Simulation summary

r2SCAN+rVV10 predicts that gallium(III) sulfide (Ga2S3) (space group Cmc2_1, No. 36) (300 K) has a frequency at which the normalised accumulated lattice thermal conductivity reaches 50% of 41 cm^-1 and a frequency at which the normalised accumulated lattice thermal conductivity reaches 90% of 126 cm^-1.
r2SCAN + SOC gives CaSnS2 (space group P21/m) (remark: The undoped crystal's own electrons and holes change the coefficient by 10 μV/K or more up to 10¹⁸ per cm³ at 900 K, and the second set's often at heavier doping and lower temperature too. Those values hang on the gap, and on giving electrons and holes the same relaxation time. r2SCAN usually makes a gap too narrow. HSE06 gives these bands a gap of 0.81 eV) an intrinsic Seebeck coefficient along the direction of highest electrical conductivity at 300 K of 299 uV/K, an intrinsic Seebeck coefficient along the direction of highest electrical conductivity at 600 K of 176 uV/K, an intrinsic Seebeck coefficient along the direction of highest electrical conductivity at 900 K of 122 uV/K, an undoped Seebeck coefficient along the second-best conducting direction at 300 K of 192 uV/K, an undoped Seebeck coefficient along the second-best conducting direction at 600 K of 148 uV/K and an undoped Seebeck coefficient along the second-best conducting direction at 900 K of 122 uV/K.